α-Zn<sub>3</sub>V<sub>2</sub>O<sub>8</sub> | DFT-r2SCAN | self-trapped hole (STH) binding energy: 0.03 eV | depth of the hole polaron level: 0.71 eV
K<sub>2</sub>SbOF<sub>5</sub> in #144 | r2SCAN+rVV10 | self-trapped hole (STH) binding energy: 1.36 eV | depth of the hole polaron level: 2.97 eV
Li<sub>2</sub>MgBr<sub>4</sub> in #139 | r2SCAN+rVV10 | self-trapped hole (STH) binding energy: 0.47 eV | depth of the hole polaron level: 1.69 eV | energy barrier for small-polaron hopping of holes: 0.05 eV
SbOCl in #62 | r2SCAN+rVV10 | self-trapped hole (STH) binding energy: 0.34 eV | depth of the hole polaron level: 1.30 eV
MgZnAl4O8 in F-43m | DFT-r2SCAN | self-trapped hole (STH) binding energy: 0.45 eV | depth of the hole polaron level: 1.05 eV
Cs<sub>2</sub>SbOF<sub>5</sub> in #8 | r2SCAN+rVV10 | self-trapped hole (STH) binding energy: 1.17 eV | depth of the hole polaron level: 2.53 eV
Sr<sub>2</sub>Sb<sub>2</sub>O<sub>7</sub> weberite | DFT-r2SCAN | self-trapped hole (STH) binding energy: 0.48 eV | depth of the hole polaron level: 1.53 eV
KAgMgSnO4 in P21/c | r2SCAN+rVV10 (remark: no self-trapped carrier was found) | self-trapped hole (STH) binding energy: 0.00 eV
Rb3ScBr6 in P21/c | r2SCAN+rVV10 | self-trapped hole (STH) binding energy: 0.73 eV | depth of the hole polaron level: 2.22 eV
LaAuO<sub>2</sub> in #166 | DFT-r2SCAN | self-trapped hole (STH) binding energy: 0.48 eV | depth of the hole polaron level: 1.26 eV
K5In(CN2)3 in P1 | r2SCAN+rVV10 | self-trapped hole (STH) binding energy: 0.75 eV | depth of the hole polaron level: 1.79 eV
Te20O41 in P1 | DFT-r2SCAN | self-trapped hole (STH) binding energy: 1.27 eV | depth of the hole polaron level: 2.56 eV
MgZn<sub>3</sub>O<sub>4</sub> in #186 | DFT-r2SCAN (remark: no self-trapped carrier was found) | self-trapped hole (STH) binding energy: 0.00 eV
K<sub>2</sub>GeSe<sub>3</sub> in #14 | r2SCAN+rVV10 | self-trapped hole (STH) binding energy: 0.28 eV | depth of the hole polaron level: 1.10 eV
Na<sub>3</sub>GaO(O<sub>2</sub>)<sub>2</sub> in #2 | DFT-r2SCAN | self-trapped hole (STH) binding energy: 1.80 eV | depth of the hole polaron level: 3.46 eV
Cs<sub>2</sub>LiLuCl<sub>6</sub> in #225 | r2SCAN+rVV10 | self-trapped hole (STH) binding energy: 0.75 eV | depth of the hole polaron level: 2.55 eV
BaLa<sub>2</sub>O<sub>4</sub> in #160 | DFT-r2SCAN | self-trapped hole (STH) binding energy: 0.75 eV | depth of the hole polaron level: 1.64 eV
LiGaO<sub>2</sub> in #141 | DFT-r2SCAN | self-trapped hole (STH) binding energy: 0.50 eV | depth of the hole polaron level: 1.63 eV
NaCaAlH<sub>2</sub>F<sub>4</sub> in #150 | r2SCAN+rVV10 | self-trapped hole (STH) binding energy: 1.05 eV | depth of the hole polaron level: 3.02 eV
K<sub>2</sub>MgS<sub>2</sub> in #72 | DFT-r2SCAN | self-trapped hole (STH) binding energy: 0.29 eV | depth of the hole polaron level: 1.09 eV
SiO<sub>2</sub> in #166 | r2SCAN+rVV10 | self-trapped hole (STH) binding energy: 0.42 eV | depth of the hole polaron level: 1.72 eV
Ca<sub>16</sub>Hf<sub>15</sub>TeO<sub>48</sub> in #1 | DFT-r2SCAN | self-trapped hole (STH) binding energy: 1.15 eV | depth of the hole polaron level: 2.38 eV
Si22BAsO48 in C2 | DFT-r2SCAN | self-trapped hole (STH) binding energy: 1.06 eV | depth of the hole polaron level: 2.44 eV
Na<sub>8</sub>GaAl<sub>4</sub>HSi<sub>6</sub>BO<sub>26</sub>F in #1 | DFT-r2SCAN | self-trapped hole (STH) binding energy: 1.67 eV | depth of the hole polaron level: 3.46 eV
Zn<sub>7</sub>Ge(SH)<sub>12</sub>Cl<sub>4</sub> in #5 | DFT-r2SCAN | self-trapped hole (STH) binding energy: 0.86 eV | depth of the hole polaron level: 2.20 eV
BN in #160 | DFT-r2SCAN (remark: no self-trapped carrier was found) | self-trapped hole (STH) binding energy: 0.00 eV
Sn(PO<sub>4</sub>)F in #15 | DFT-r2SCAN | self-trapped hole (STH) binding energy: 0.70 eV | depth of the hole polaron level: 2.10 eV | depth of the self-trapped hole level on O: 2.10 eV
La<sub>2</sub>BiInO<sub>7</sub> in #91 | DFT-r2SCAN | self-trapped hole (STH) binding energy: 0.41 eV | depth of the hole polaron level: 1.08 eV
BeSnF<sub>4</sub> in #62 | r2SCAN+rVV10 | self-trapped hole (STH) binding energy: 1.53 eV | depth of the hole polaron level: 3.44 eV
Rb2TeCl2F4 in P-1 | DFT-r2SCAN | self-trapped hole (STH) binding energy: 1.09 eV | depth of the hole polaron level: 2.90 eV
Zn<sub>4</sub>O(SeO<sub>4</sub>)<sub>3</sub> in #219 | DFT-r2SCAN | self-trapped hole (STH) binding energy: 0.82 eV | depth of the hole polaron level: 2.83 eV
V2O4(SeO3) in P212121 | DFT-r2SCAN | self-trapped hole (STH) binding energy: 1.09 eV | depth of the hole polaron level: 2.69 eV